Computed values

At the HSE06 level, GaAl₃As₄ in I-42m, no. 121 shows a calculated band-gap energy of 2.09 eV. Experimentally, Ga0.25Al0.75As (alloy, F-43m) has a band gap of 2.0 eV (300 K, indirect, Schottky barrier photoresponse).